Within GGA-PBEsol, BaCo₂Ge₂ in No. 139 (on the lattice of CaCo2Ge2) is found to have a D(E) averaged from about 0.2 eV below to about 0.2 eV above EF of 0.584 states/eV per atom.
Within SCAN, Y3RhIn2Al3 in P-62m (remark: doubtful) is found to have a D(E) averaged from about 0.2 eV below to about 0.2 eV above EF of 0.371 states/eV per atom.
Ta₂WGeSi₅ in No. 5 was studied in OFR2, where its D(E) averaged from about 0.2 eV below to about 0.2 eV above EF equals 0.237 states/eV per atom.
MoAl in Cm (on the lattice of VAl) was studied in GGA-PBEsol, where its D(E) averaged from about 0.2 eV below to about 0.2 eV above EF equals 0.689 states/eV per atom, its intraband plasma frequency ωp (isotropic average) equals 3.111 eV and its orientationally averaged ρλ figure of merit equals 15.29 10⁻¹⁶ Ω m².
Within GGA-PBEsol, Ba₂Y₂LiAg₃ in No. 107 is found to have a D(E) averaged from about 0.2 eV below to about 0.2 eV above EF of 0.886 states/eV per atom.
Ru₂Ni in No. 139 was studied in r2SCAN+rVV10, where its D(E) averaged from about 0.2 eV below to about 0.2 eV above EF equals 1.172 states/eV per atom, its average Fermi velocity equals 3.874 10⁵ m/s, its intraband plasma frequency ωp (isotropic average) equals 6.760 eV, its Drude ħω_p (ab-plane component) equals 7.391 eV, its unscreened plasma frequency along c equals 5.276 eV and its orientationally averaged ρλ figure of merit equals 4.931 10⁻¹⁶ Ω m².
Ti₃Nb₂Zn in No. 65 (on the lattice of Ti3Mo2Zn) was studied in r²SCAN, where its D(E) averaged from about 0.2 eV below to about 0.2 eV above EF equals 1.192 states/eV per atom, its intraband plasma frequency ωp (isotropic average) equals 4.766 eV and its orientationally averaged ρλ figure of merit equals 7.875 10⁻¹⁶ Ω m².
LaLi₄Ag₂ in No. 139 (on the lattice of LaPd4Ag2) was studied in SCAN, where its D(E) averaged from about 0.2 eV below to about 0.2 eV above EF equals 0.564 states/eV per atom.